First-principles data

When a neutral missing Hf atom in a sheet of ordered Hf0.5Zr0.5S2 (supercell of 24 atoms) is calculated with HSE, the E_vac − E_CBM is 4.93 eV.

When the (010) surface of MgZn4Se4Te [Imm2] (4.1 Å film) is calculated with DFT-LDA, the ionization potential is 5.77 eV.